monolayer α-In2Se3, at +1% biaxial strain, in a form with sixfold metals and the middle anion off-centre, on the polar form's lattice / DFT (r2SCAN) (remark: not checked against measurements) / total energy referenced to the polar state: 79.74 meV per 5-atom cell
monolayer Ga2SSe2 in the α-In2Se3 structure with atomic sequence Se–Ga–S–Ga–Se from bottom to top, in a form with both metals fourfold, on its own relaxed lattice / r2SCAN+rVV10 (remark: not checked against measurements) / total energy referenced to the polar state: 2.43 meV per 5-atom cell
monolayer α-In2Se3-type GaInTe3 whose planes run Te, Ga, Te, In, Te from the bottom, the polar form is the one with its fourfold metal below, in the reversed form with its fourfold metal above, on the polar form's lattice / r2SCAN+rVV10 (remark: not checked against measurements; the gap closes away from the polar form, so it's sensitive to the k-mesh; the reversed form is unstable) / total energy referenced to the polar state: 380.90 meV per 5-atom cell
monolayer Al2SSe2 in the α-In2Se3 structure with atomic sequence Se–Al–S–Al–Se from bottom to top, in a form that is polar, but stacked as AbBaC, on its own relaxed lattice / r2SCAN+rVV10 (remark: not checked against measurements) / total energy referenced to the polar state: 7.78 meV per 5-atom cell